Calculated properties

cubic CGaSm3 (Pm-3m) by DFT-r2SCAN -> bulk modulus K 73 GPa
cubic Hf3MgN4 (100) (Pm-3m) by DFT-r2SCAN -> specific surface energy 1.61 J/m^2
half-Heusler PtSnTi (110), against: CdTe by r2SCAN+rVV10 -> depth of the valence band maximum below the vacuum level in semilocal DFT 4.80 eV, electron affinity (semilocal DFT) 3.82 eV
HoTcAl (Imma) by DFT-r2SCAN -> average formation energy E_f for a vacancy set 2.21 eV
chalcopyrite CuGaTe2 (110) (I-42d), against: water by HSE06, as a correction to r2SCAN+rVV10 -> IP_HSE06 5.14 eV, EA (HSE06) 3.75 eV
tetragonal AsCaPt3 (P4/nmm) by DFT-r2SCAN -> modulus of rigidity 55 GPa, Young modulus 146 GPa
rhombohedral ordered KBr0.8Cl0.2 (R-3m) by r2SCAN+rVV10 -> net magnetic moment μ 0.00 Bohr magnetons per atom
Ba2TiS4 (Pnma) by r2SCAN+rVV10 -> volumetric mass density 3.92 g/cm³, energy relative to competing phases -5 meV/atom, E_coh 5.24 eV/atom
hexagonal CRhV2 (P63/mmc) by DFT-r2SCAN -> average volume per atom 11.4 Å³ per atom
cubic CrN16Ti15 (Im-3m) by DFT-PBEsol -> net magnetic moment μ 0.00 Bohr magnetons per atom
hexagonal AlC3Ti4 (10-12) (P63/mmc) by DFT (LDA) -> specific surface energy 2.64 J/m^2
trigonal SSb3Te2 (0001) (P-3m1) by r2SCAN+rVV10 -> specific surface energy 0.16 J/m^2
BaHgO2 (R-3m) by DFT-HSE06 -> calculated direct band gap 4.01 eV
monoclinic CaO6V2 (C2/m) by DFT-r2SCAN -> average volume per atom 14.2 Å³ per atom
Zn2TeS (Cm) by derived from HSE06, and from the study of doping limits (r2SCAN+rVV10, against HSE06's band edges) -> energy span from the hole-doping limit to the electron-doping limit 2.55 eV
monoclinic CFO2Rb (P21/m) by DFT-r2SCAN -> volumetric mass density 2.71 g/cm³, energy relative to competing phases 14 meV/atom, E_coh 4.94 eV/atom